With HSE06, we obtain for monoclinic ZrW₂N₃ (zirconium tungsten nitride) (#8) a theoretical band gap of 0.00 eV.

Calculations on Mg3V2O8 (Cmce) (+1% biaxial strain in the (001) plane) with GAM yield a theoretical band gap of 3.10 eV. Experimentally, unstrained Mg3V2O8 (Cmce) has an optical gap of 3.85 eV (fundamental absorption boundary, optical absorption).

Calculations on tetragonal intermetallic Nb₃Pd₂ (#139) (-3% isotropic strain within the (001) plane) with PET-OMat-S (machine-learned potential) (remark: without LO-TO splitting) yield a highest phonon wavenumber at q = 0 (without LO–TO splitting) of 220 1/cm.

With PBEsol, we obtain for monoclinic Li₂AcAlTe₃S (#8) an electron effective mass of 0.49 m_0.

With PBEsol, we obtain for rhombohedral AlBP₂ (#160) (+2% axial strain along [0001] at fixed cross-section) a lowest zone-center optical phonon frequency (negative if imaginary) of 136.1 1/cm.

With r2SCAN, we obtain for tetragonal intermetallic TiMoNiAu (#99) a volume per atom of 14.8 Å3/atom.

With PET-MAD-S 1.6 (machine-learned potential), we obtain for orthorhombic Cs₂K₂H₃Br (#47) (remark: doubtful: the cell and its end members may not have kept one structure) an enthalpy of mixing ΔH_mix from the Pmmm end members Cs₄H₃Br and K₄H₃Br of 40.35 meV atom⁻¹.

With r2SCAN, we obtain for tetragonal Cd₂HgSe₃ (cadmium mercury selenide) (#115) a lowest zone-center optical phonon frequency (negative if imaginary) of 20.47 1/cm, an average lattice thermal conductivity at room temperature of 1.056 W/(m K), a 300 K lattice thermal conductivity (LTC) transverse to the c axis of 1.244 W/(m K), a lattice thermal conductivity parallel to c (300 K) of 0.679 W/(m K) and an isotropic average of the lattice thermal conductivity tensor at room temperature in the absence of isotopic disorder of 1.061 W/(m K).

With PET-MAD-S 1.6 (machine-learned potential), we obtain for cubic AgCdIrH₆ (silver cadmium iridium hydride) (#216) a formation energy of 0.00 eV/atom.

With PET-OMat-S (machine-learned potential), we obtain for tetragonal BaAuIn₂Si (barium gold indium silicide) (#107) a volume per atom of 26.0 Å3/atom.

Calculations on Ga3Al2P2Sb3 (R3m) (+0.5% biaxial strain in the (0001) plane) with r2SCAN yield a theoretical band gap of 0.61 eV.

Calculations on 2H-MoTe₂ (-0.5% [0001] uniaxial strain) with LDA yield a stress along the uniaxial loading direction (positive for tension) of -0.268 GPa.